Calculated properties

According to PBEsol ΔSCF on r2SCAN+rVV10 geometries, a C atom (in C6H18N3Si; bonded to 3 H and N; one of 6 alike) of the adsorbed product of the step O-H* + SiH(NMe2)3 → O-Si(NMe2)3* + H2 on OH-terminated α-cristobalite SiO2(101) bearing 4.9 single Si–OH groups per square nanometer (0.61 nm⁻² coverage) (remark: not checked against measurements; the product may have lower forms) has a core-level C 1s binding-energy shift (relative to C bonded to 3 H and N in gaseous SiH(NMe2)3) of 0.01 eV.
At the HSE06 ΔSCF on r2SCAN+rVV10 geometries level, a C atom (bonded to H and 2 C; one of 3 alike) of intact adsorbed HfCp(NMe2)3 on HfO2(001) (monoclinic, hydroxylated, bridging OH at 7.6 nm⁻²) (0.95 nm⁻² coverage) (remark: not checked against measurements; partly dissociated, with a bond stretched by over 18%; at best metastable, as a reacted form is lower) shows a core-level C 1s binding-energy shift (relative to C bonded to H, 2 C and Hf in gaseous HfCp(NMe2)3) of -1.53 eV.
At the HSE06 ΔSCF on r2SCAN+rVV10 geometries level, a C atom (in a molecule with no bond to the surface; bonded to 3 H and C; one of 6 alike) of intact adsorbed Mo(NtBu)2(NMe2)2 on β-Si3N4(0001) with 6.0 NH2 and 6.0 NH per nm² (coverage 0.67 per nm²) (remark: not checked against measurements) shows a core-level C 1s binding-energy shift (relative to C bonded to 3 H and C in gaseous Mo(NtBu)2(NMe2)2) of -0.43 eV.
At the PBEsol ΔSCF on r2SCAN+rVV10 geometries level, a C atom (bonded to 2 H, N and C; one of 3 alike) of intact adsorbed Zr(NEtMe)4 on bare (-111) surface of monoclinic ZrO2 (0.75 nm⁻² coverage) (remark: not checked against measurements) shows a core-level C 1s binding-energy shift (relative to C bonded to 2 H, N and C in gaseous Zr(NEtMe)4) of -0.48 eV.
According to r2SCAN ΔSCF on r2SCAN+rVV10 geometries, a C atom (in C12H31MoN4; bonded to 3 H and N; C-N 1.47 Å) of reacted Mo(NtBu)2(NMe2)2 (turned into C12H31MoN4 (with H from the slab, on O)) on am-Al2O3 with a surface OH concentration of 7.2 per nm² (0.45 nm⁻² coverage) (remark: not checked against measurements; one small patch, and a learned potential made the glass; the surface is metastable, as it has a lower form; other products may be lower) has a core-level C 1s binding-energy shift (relative to C bonded to 3 H and N in gaseous Mo(NtBu)2(NMe2)2) of 0.79 eV, an initial-state part of the C 1s shift (relative to C bonded to 3 H and N in gaseous Mo(NtBu)2(NMe2)2) of 1.38 eV and a final-state (screening) part of the C 1s shift (relative to C bonded to 3 H and N in gaseous Mo(NtBu)2(NMe2)2) of -0.59 eV.